First-principles data

When a rhodium-for-lead substitution (Rh_Pb) in Pb2ZrTiO6 (space group R3m, No. 160) (3a site, CN = 9 (O), d_avg = 2.77 Å) is calculated with DD-RSH-CAM, the distance from the Rh atom to its nearest neighbour, O (charge 0) is 2.05 Å, the displacement of the Rh atom from the lattice site (charge 0) is 1.66 Å, the distance from the Rh atom to its nearest neighbour, O (charge -1) is 2.07 Å and the displacement of the Rh atom from the lattice site (charge -1) is 1.55 Å. When a freestanding (011)-oriented monoclinic ZrO2 (P21/c) thin film with a thickness of 8 cation layers (O-to-N exchange at 3:2, 1× per face per 38 Å² cell) is calculated with r²SCAN+rVV10 (remark: not checked against measurements), the surface stress perpendicular to the cell's 5.13 Å edge (positive if tensile) is 2.68 N/m. When barium and niobium co-doped ZrO2, antipolar orthorhombic phase (Pbca), at 6.25% and 12.5% of cation sites, respectively (fully relaxed, single Zr26Nb4Ba2O64 SQS) is calculated with r²SCAN+rVV10, the effective coordination number of Nb is 6.2, the mean bond length of Nb is 2.035 Å, the effective coordination number of Zr is 6.7, the mean bond length of Zr is 2.151 Å, the effective coordination number of Ba is 7.0 and the mean bond length of Ba is 2.520 Å. When Y on Hf's site next to interstitial H in HfSiO4 (space group I41/amd) (charge +1, spin 1/2, about C1 symmetry, nucleus: O with 1 Si at 1.66 Å and 2 Hf at 2.20 to 2.26 Å, 2.43 Å from the atom with the most spin) is calculated with HSE06, the isotropic ¹⁷O hyperfine coupling a is -40.1 MHz, the axial ¹⁷O hyperfine coupling b (A∥ = a + 2b) is -48.2 MHz, the quadrupole coupling eQVzz/h of ¹⁷O is 3.83 MHz, the field-gradient asymmetry η is 0.80, the net spin on the atom (in its Voronoi cell) is 0.290 electrons and the net s spin on the atom (in its PAW sphere) is 0.007 electrons. When a tungsten-for-hafnium substitution (W_Hf) in HfO2 (space group Pca21, No. 29) (charge -1, spin 3/2, about C1 symmetry, nucleus: Hf with 7 O at 2.04 to 2.23 Å, 3.41 Å from the atom with the most spin) is calculated with PBEsol on HSE06 geometries (remark: the electron may be partly the host's own), the net spin on the atom (in its Voronoi cell) is 0.013 electrons. We ran RPBE on a regular Si-O bond near the interface of nitrided SiO2 on Si0.75Ge0.25(110) strained to Si (0.0 Å into the amorphous SiO2 from interface 1, total charge 0, reaction: among the atoms of Si-O + H2, a step that breaks H-H and forms Si-H and O-H) (remark: one path at one site in one model; not checked against measurements) and found that its energy of the initial state relative to the neutral site alone and H2 in the gas is 0.82 eV and its energy of the final state relative to the neutral site alone and H2 in the gas is 2.05 eV. We ran r²SCAN on Mn on Pd's site in Pd2Si (space group P-62m) (the lowest of the inequivalent sites) (remark: not checked against measurements) and found that its solution energy (against bulk Mn and bulk Pd) is 0.43 eV. When interstitial Ta in zinc-blende GaAs (space group F-43m) (charge +1, spin 1, about C3v symmetry, nucleus: Ta with 4 Ga at 2.52 to 2.70 Å and 6 As at 2.83 to 2.89 Å, part of the defect and with the most spin) is calculated with r²SCAN on HSE06 geometries (remark: transition-metal guests' couplings missed their lab check; the orbital term is left out, and may be large; the isotropic part lacks core polarization; in a test radical the isotropic part was over 25% off the all-electron value), the axial ¹⁸¹Ta hyperfine coupling b (A∥ = a + 2b) is -12.4 MHz. When an H atom (neighbours Ga at 1.69 Å (which has 2 O), Zn at 1.83 Å (4 O); nearest O at 2.58 and 2.77 Å) at an O vacancy holding one H (charge 0; as H on metal; the missing O was bonded to 2 Ga and 1 Zn; nearest metals Zn at 1.7 Å, Ga at 2.1 Å, Ga at 2.5 Å, Ga at 3.0 Å and Ga at 3.2 Å) in amorphous Ga-Zn oxide (Ga:Zn = 2:1) is calculated with LAK on r²SCAN geometries (remark: a learned potential made the glass; it may ionize in a larger cell; this form is never the stable one in HSE06), the net s spin on the atom (in its PAW sphere) is 0.025 electrons. We ran PBEsol on the I adatom on the (111) surface of Cu (space group Fm-3m, No. 225) (I in an fcc hollow at the {100}-microfaceted (A) step of unreconstructed (557), coordinated to 1 step-edge Cu and 2 terrace Cu, terrace width 12.4 Å, I spacing 7.6 Å along the step) and found that its height above the unrelaxed step edge is 2.12 Å, its offset from the unrelaxed step edge towards the lower terrace is -1.25 Å and its shortest I-Cu distance is 2.56 Å. We ran HSE06 on r²SCAN geometries on an O atom (bonded to 5 Zn at 2.05 to 2.36 Å) in amorphous indium zinc oxide with an atomic In:Zn ratio of 1:2 (quenched sample no. 3, free of defects) (remark: such values missed their lab check; a learned potential made the glass) and found that its quadrupole coupling C_Q of ¹⁷O is -2.82 MHz. We ran RPBE ΔSCF on r²SCAN+rVV10 geometries on a C atom (in C8H10O2Ru; bonded to 3 H and C; one of 2 alike) of the adsorbed product of the step Ru(dmbd)(CO)3 → Ru(dmbd)(CO)2* + CO* (dmbd = 2,3-dimethylbutadiene) on bare Ta(110) (coverage 0.81 per nm²) (remark: not checked against measurements; the product may have lower forms; a charge-transfer final state, so the main line may lie higher) and found that its core-level C 1s binding-energy shift (relative to C bonded to 3 H and C in gaseous Ru(dmbd)(CO)3, after adding the adsorbate-free surface's work function) is -1.51 eV. We ran DD-r²SCAN on Ca on Ga's site next to Zn on Ga's site in beta-Ga2O3 (space group C2/m) (in its lowest form at each charge) (remark: the pair may not be bound; its two charges lie on unlike sites or axes; not checked against measurements) and found that its transition level above valence band (-1/-2) is 2.34 eV, its pressure coefficient of the transition level's height above the valence band (-1/-2) is 3 meV/GPa and its pressure coefficient of the transition level's depth below the conduction band (-1/-2) is 42 meV/GPa. When the reaction Hf(CH3O)(MeCp)2(CH3)(NH)* → Hf(CH3O)(MeCp)2(CH3)* + NH* on Hf/N-terminated HfN(100) is calculated with r²SCAN+rVV10//rev-vdW-DF2 (remark: this method puts whole depositions too far uphill), the reaction energy (each species adsorbed separately) is 0.23 eV. When an O atom (in H3O2Si; bonded to O and Si) of the adsorbed product of the step O-SiH3* + H2O2 → O-SiH2(OOH)* + H2 (earlier: SiH3(NiPr2) binds at O-H and loses NiPr2 as HNiPr2) on α-cristobalite SiO2(101) with 4.9 single silanols per nm² (coverage 0.61 per nm²) is calculated with r²SCAN ΔSCF on r²SCAN+rVV10 geometries (remark: not checked against measurements; the product may have lower forms; less sure, as electrons probably drifted into a level that the hole pulls down), the core-level O 1s binding-energy shift (relative to O bonded to H and O in gaseous H2O2) is -1.72 eV and the final-state (screening) part of the O 1s shift (relative to O bonded to H and O in gaseous H2O2) is -1.77 eV. When Ge in place of one Si atom 0.4 Å below the Sc-terminated ScSi(010) surface (axes c < a < b) is calculated with rev-vdW-DF2 (remark: this method missed its lab check on pure metals; run without spin, though it may be magnetic; reference state: run without spin, though it may be magnetic), the segregation energy (from the like site 5.4 Å deep, negative if this site is favored) is -0.15 eV.